DFT results

monoclinic Sn₃Si₅C₃Ge₅ (Pm), P dopant on a Ge site (P(Ge)) (site 1 of 5), substituted fraction x = 1/10 | r²SCAN+SOC | density of states within about 0.4 eV of the Fermi level: 0.130 states/eV per atom
Ca2Pt3Cu (R-3m), Mn substituting for Cu, 1 in 4 | r2SCAN | substitution energy: -0.5 eV
rhombohedral GeTe (R3̄m), freestanding sheet, 4L | rVV10 | density of states within about 0.2 eV of the Fermi level: 0.054 states/eV per atom
hexagonal BaCu₂Si (P6₃/mmc), (101̄0) surface plane, slab thickness = 10.7 Å | HSE12s (remark: doubtful: it includes the strain energy of another functional's geometry) | surface energy: 0.9 J/m²
rhombohedral CuIrS₂ (R3̄m), (112̄0) surface plane, slab thickness = 3.6 Å | r²SCAN+SOC (remark: doubtful) | work function: 4.9 eV
tetragonal La₂Pd₃RuGe₄ (P4̄m2), neutral Ru-on-Pd antisite (Ru(Pd)) (5-fold site), 30-atom host supercell, chemical potentials taken from the elemental phases | PET-OMat-S (machine-learned potential) | formation energy: 0.9 eV
tetragonal Nb₂In (I4/mmm), Ta dopant on a Nb site (Ta(Nb)), substituted fraction x = 1/18 | TM | density of states within about 0.4 eV of the Fermi level: 0.868 states/eV per atom
Pt3Al (I4/mcm) | HSE06 | theoretical band gap: 0.0 eV